First-principles data

- Tl₃ZrBr₆ (#14): r2SCAN+rVV10 energy above hull 59 meV/atom, cohesive energy 3.36 eV/atom, density 5.91 g/cm³, formation energy with spin-orbit coupling -1.115 eV/atom